Formula & Case & Theory & Remark & net growth per cycle (GPC) of Mo at 100 °C [atoms/nm²] \\
\hline
Cp2MoH2/O$_{2}$/NH$_{3}$ thermal ALD process for Mo on Mo(110) & doses: 10 Pa for 2 s then 100 Pa for 10 s then 100 Pa for 10 s, with 5 s purges & a mean-field microkinetic model on r2SCAN+rVV10//rev-vdW-DF2 (worse than guessing on published processes) & this model missed its lab check; the model has no sink for the precursor's carbon, so any that stays limits growth; saturation is unsure, as dense layers rebuild the surface; self-limited growth, with solid MoO2 favoured; may be a numerical spike; the cycles swing, perhaps falsely, and their mean is taken & 2.7 \\